Simulation summary

formula  space group  case  theory  remark  three-axis average of the transverse orbital MR at a field-mean free path product of 100 T nm [%]  three-axis average of the transverse orbital MR at a field-mean free path product of 1000 T nm [%]  longitudinal orbital magnetoresistance Δρ/ρ at Bℓ = 100 T nm, averaged over three axes [%]  longitudinal orbital magnetoresistance Δρ/ρ at Bℓ = 1000 T nm, averaged over three axes [%]
tetragonal BaNb7O9  P4/mmm, tetragonal  r2SCAN structure  LAK + Boltzmann transport with a constant mean free path  not checked against measurements  2.2  77  1.0  15
Ta2AlC MAX phase  -  r2SCAN structure  HSE06 + Boltzmann transport with a constant mean free path  not checked against measurements  0.72  30  0.41  12
orthorhombic LaPd2Ga  Pnma, orthorhombic  r2SCAN structure, axes c < b < a  PBEsol + Boltzmann transport with a constant mean free path  not checked against measurements  2.9  74  1.3  25
β-NbPd3  Pmmn, orthorhombic  r2SCAN structure, axes c < a < b  PBEsol + Boltzmann transport with a constant mean free path  not checked against measurements  1.7  53  0.54  9.6